DFT results

formula  symmetry  case  theory  remark  result
Zr₅Mo  P4/mmm  point defect Ta_{Zr} (next to 4 Mo and 9 Zr), site fraction 1/20  r²SCAN+rVV10  -  density of states within about 0.4 eV of the Fermi energy 1.369 states/eV per atom
Ti₅Ir₃  P6₃/mcm  neutral point defect Nᵢ, 32-atom supercell  BLYP  -  density of states within about 0.4 eV of the Fermi energy 1.046 states/eV per atom
HfTi₂C₂N  P3m1  -  PBEsol  -  density of states within about 0.4 eV of the Fermi energy 0.221 states/eV per atom
TiTaC  R3m  neutral C vacancy (site 1 of 2), 24-atom cell  rMS-RPBEl  -  density of states within about 0.4 eV of the Fermi energy 0.626 states/eV per atom
TaMoS₃Se  R3m  point defect As_{Se}, site fraction 1/4  optB88-vdW  -  density of states within about 0.4 eV of the Fermi energy 0.596 states/eV per atom
VMo4Ge3  C2/c  neutral Mo vacancy, 32-atom cell  r2SCAN  -  density of states within about 0.4 eV of the Fermi energy 0.612 states/eV per atom
NiCuSn₆  R3̄  point defect Pd_{Ni}, site fraction 1/4  PBEsol  -  density of states within about 0.4 eV of the Fermi energy 0.440 states/eV per atom
BaCaRh₂Ge₂  P4mm  point defect Sb_{Ge} (site 2 of 2), site fraction 1/8  HSE06  doubtful: the average over energy may be far from the value at the Fermi level itself, and can even change the other way  density of states within about 0.4 eV of the Fermi energy 0.380 states/eV per atom
Zr₈MoWGe₆  I4̄2m  -  BEEF-vdW  -  density of states within about 0.4 eV of the Fermi energy 0.631 states/eV per atom
Mn₂Rh₃Ge  P3̄m1  neutral point defect Rh_{Ge}, 36-atom supercell  HSE06  -  density of states within about 0.4 eV of the Fermi energy 0.261 states/eV per atom; degree of spin polarisation around E_F 9.50 %; total spin magnetic moment of the cell 58.75 μ_B; maximum local spin moment 4.175 μ_B
AlB2-type HfB2  P6/mmm  Ta substituting for Hf, 1 in 8  HISS  -  density of states within about 0.4 eV of the Fermi energy 0.114 states/eV per atom
Zr8N7  C2/m  neutral N vacancy (site 2 of 4), 30-atom cell  r2SCAN  -  density of states within about 0.4 eV of the Fermi energy 0.347 states/eV per atom
Sr2CoAuN  P4/mmm  neutral Au-on-Sr antisite, 30-atom cell  HSE06  -  density of states within about 0.4 eV of the Fermi energy 0.339 states/eV per atom
Mg₃HfCo₈  P3m1  neutral point defect Hf_{Co} (site 4 of 4), 36-atom supercell  PBEsol  -  density of states within about 0.4 eV of the Fermi energy 1.138 states/eV per atom; degree of spin polarisation around E_F -33.69 %; total spin magnetic moment of the cell 20.5 μ_B; maximum local spin moment 1.272 μ_B
GaAl₃N₂As₂  P3m1  neutral point defect As_{Ga}, 32-atom supercell  r2SCAN  -  density of states within about 0.4 eV of the Fermi energy 0.092 states/eV per atom
gamma-pentaniobium trisilicide  -  point defect Fe_{Si}, site fraction 1/12  PBEsol  -  density of states within about 0.4 eV of the Fermi energy 0.726 states/eV per atom
MoW₂Pt₆Cu₃  Cmmm  -  r²SCAN+SOC  -  density of states within about 0.4 eV of the Fermi energy 0.494 states/eV per atom
Ru₂B₃  P6₃/mmc  -  BEEF-vdW  -  density of states within about 0.4 eV of the Fermi energy 0.213 states/eV per atom
HfTa3N6  P21/m  neutral Ta vacancy (site 1 of 3), 40-atom cell  r2SCAN  -  density of states within about 0.4 eV of the Fermi energy 0.173 states/eV per atom
Ru₃Rh  P6̄m2  point defect Ag_{Ru} (site 3 of 5), 11.1% Ag doping  PBEsol  -  density of states within about 0.4 eV of the Fermi energy 0.940 states/eV per atom
VSn₃S₆Se₂  Cm  neutral point defect v_{Sn} (next to 4 S and 2 Se), 24-atom supercell  PBEsol  -  density of states within about 0.4 eV of the Fermi energy 0.193 states/eV per atom; total spin magnetic moment of the cell 0.000 μ_B; maximum local spin moment 0.000 μ_B
hafnium disilicide  C2/c  point defect Ga_{Hf}, site fraction 1/10  MS0  -  density of states within about 0.4 eV of the Fermi energy 0.254 states/eV per atom
BaZn2Al  R3m  neutral Al-on-Zn antisite (site 1 of 2), 32-atom cell  PBEsol  -  density of states within about 0.4 eV of the Fermi energy 0.643 states/eV per atom
NbMo₃Se₆Te₂  P3m1  neutral point defect Seᵢ, 36-atom supercell  HSE06  -  density of states within about 0.4 eV of the Fermi energy 0.199 states/eV per atom
Zr₄GaGe₇  C2  point defect Y_{Zr} (next to 10 Ge), site fraction 1/16  HSE06  -  density of states within about 0.4 eV of the Fermi energy 0.208 states/eV per atom
HfTiSe₃Te  P2₁/m  point defect Sb_{Ti}, site fraction 1/4  TASK  doubtful: the average over energy may be far from the value at the Fermi level itself, and can even change the other way  density of states within about 0.4 eV of the Fermi energy 0.159 states/eV per atom
Si8C7Ge  Pmm2  neutral Si vacancy (site 3 of 6), 64-atom cell  r²SCAN+SOC  -  density of states within about 0.4 eV of the Fermi energy 0.133 states/eV per atom
IrSn₂  Fm3̄m  point defect Bi_{Sn}, site fraction 1/16  LDA (VWN)  -  density of states within about 0.4 eV of the Fermi energy 0.439 states/eV per atom
ScNi₂Al₃  P6₃/mmc  point defect Cu_{Ni}, site fraction 1/16  r²SCAN-L  -  density of states within about 0.4 eV of the Fermi energy 0.426 states/eV per atom
B2 BeCu  -  point defect Fe_{Be}, site fraction 1/16  r2SCAN  -  density of states within about 0.4 eV of the Fermi energy 0.289 states/eV per atom; degree of spin polarisation around E_F -13.53 %; total spin magnetic moment of the cell 2.463 μ_B; maximum local spin moment 2.749 μ_B
Y₂Cu₂Ga  C2/m  neutral point defect Yᵢ, 35-atom supercell  PBEsol  -  density of states within about 0.4 eV of the Fermi energy 0.754 states/eV per atom
Sc₆PtSn₂  P31m  -  r²SCAN+SOC  -  density of states within about 0.4 eV of the Fermi energy 1.137 states/eV per atom